Simulation summary

Mo(OH)* + H* -> Mo* + H2O* on molybdenum(321) by rev-vdW-DF2 (remark: the saddle is only one stage's, and another may be higher; DFT didn't follow the whole path) => length of the breaking Mo-O bond in the transition state 2.19 Å, O–H distance in the transition state, forming bond 1.27 Å, magnitude of the imaginary frequency at the transition state in the rigid-slab approximation 1293 cm^-1, net adsorbate charge at the transition state from Bader analysis -0.27 e, zero-point energy correction to the forward activation energy -0.10 eV